First-principles data

At the DFT-LDA level, the (110) facet of cubic strontium hexaboride [Pm3̄m, No. 221] (thickness t = 14.7 Å) (remark: doubtful: it includes the strain energy of another functional's geometry) shows a surface energy of 3.16 J/m².
At the SevenNet-l3i5+D3(BJ) (machine-learned potential) level, the (112̄0) facet of rhombohedral zinc germanium nitride [R3m, No. 160] (thickness t = 8.1 Å) shows a surface energy of 1.54 J/m².
At the r²SCAN+rVV10 level, the (100) facet of tetragonal intermetallic MgSc₂Ga₂ [P4/mbm, No. 127] (thickness t = 10.8 Å) (remark: doubtful: it includes the strain energy of another functional's geometry) shows a surface energy of 1.71 J/m².
According to r2SCAN meta-GGA, the (110) facet of tetragonal intermetallic CoNi₄Al₅ [P4/mmm, No. 123] (thickness t = 4.0 Å) (remark: doubtful: it includes the strain energy of another functional's geometry) has a surface energy of 2.00 J/m².
According to rigid-ion Morse (force field), the (0001) facet of quartz-type germanium dioxide (thickness t = 5.7 Å) has a surface energy of 2.29 J/m².
At the SevenNet-0 (machine-learned potential) level, the (001) facet of orthorhombic zirconium disilicide [Cmcm, No. 63] (thickness t = 5.5 Å) shows a surface energy of 1.75 J/m².
At the DFT (PBE) level, the (11-20) surface of PdAg3 [P-6m2] (5.6 Å film) (remark: doubtful: it includes the strain energy of another functional's geometry) shows a surface energy of 1.15 J/m².
According to DFT (PBE), the (010) facet of monoclinic lithium cobalt fluoride (LiCoF₄) [P2₁/c, No. 14] (thickness t = 9.6 Å) (remark: not the ground state) has a surface energy of 0.31 J/m².